Calculated properties

Sc2OsCl2 (P-3m1) by r2SCAN meta-GGA => magnetization M 0.16 μB/atom
CoSO4 (I-4) by r2SCAN+U => magnetization M 0.00 μB/atom